Calculated properties

S at the Σ5 (210)/[001] symmetric tilt GB in body-centred cubic Mo, substituting for Mo 0.7 Å from the boundary plane, one solute atom per 0.89 nm² | DFT-r2SCAN (remark: this method missed its lab check) | E_seg relative to a substitutional site in bulk Mo (negative if bound) -2.70 eV